Simulation summary

## Al$_5$Co$_4$Mn(211) surface (P4/m, No. 83)
DFT (r2SCAN) results
surface energy σ: 2.1 J/m2

## CrMn$_2$SbO$_6$ (P$\bar{1}$, No. 2)
r2SCAN+U results
calculated density: 5.54 g/cm³
energy above the convex hull of competing phases: 18 meV atom⁻¹